Calculated properties

| crystal | space group | system | theory | remark | result |
|---|---|---|---|---|---|
| Eu₂CN₂Cl₂ | C2/m, No. 12 | (100) surface, 14.2 Å film | r²SCAN | - | net magnetization 2.00 Bohr magnetons per atom |
| ScZrSi | P6̄2m, No. 189 | neutral Zr vacancy (V_Zr), 27-atom cell, from the pure elements | OFR2 | doubtful: it includes the strain energy of another functional's geometry | formation energy E_f 2.71 eV |
| CdSiP2 | I-42d | (110) surface, 6.0 Å film | GGA-PBEsol | - | valence band maximum below the vacuum level 5.39 eV |
| ScAl3Se4Te2 | C2 | - | r²SCAN | - | E_f -0.92 eV per atom |
| TaFeAs | Pnma, No. 62 | Sc dopant on a Ta site (Sc_Ta), 1 in 8 | HSE | - | mean density of states in a window of roughly ±0.4 eV centred on E_F 0.287 states/eV per atom |
| AlB2-type ZrB₂ | P6/mmm, No. 191 | Mg dopant on a Zr site (Mg_Zr), 1 in 8 | r²SCAN | - | lattice parameter a 3.155 angstrom; c-axis lattice parameter 3.559 angstrom; doped-site bond distance d_avg, averaged over the 12 nearest neighbours 2.537 angstrom; change in cell volume per atom -0.602 % |
| HfTiAuCu | P4mm, No. 99 | (110) surface, 9.3 Å film | r²SCAN+SOC | - | work function Φ 4.39 eV |
| TiMo2Al8 | Cm | Fe substituting for Mo (next to 12 Al), 1 in 10 | SevenNet-l3i5 (machine-learned potential) | - | ΔE_sub 0.93 eV |
| Ca₄Sb₂N | I4/mmm, No. 139 | - | GGA-PBEsol | - | cell volume per atom 25.3 Å³/atom |
| hexagonal ZnTiO₃ | - | Ir dopant on a Zn site (Ir_Zn), 1 in 14 | r²SCAN | - | lattice parameter a 5.079 angstrom; c-axis lattice parameter 13.87 angstrom; doped-site bond distance d_avg, averaged over the 6 nearest neighbours 2.064 angstrom; change in cell volume per atom 0.273 % |
| Ca₃RhCu | Pmmn, No. 59 | - | r²SCAN+SOC | doubtful | mean density of states in a window of roughly ±0.2 eV centred on E_F 0.507 states/eV per atom |
| Pd₈As₂P | C2/m, No. 12 | (100) surface, 20.2 Å film | PET-MAD-S 1.6 (machine-learned potential) | - | specific surface energy 1.14 J m-2 |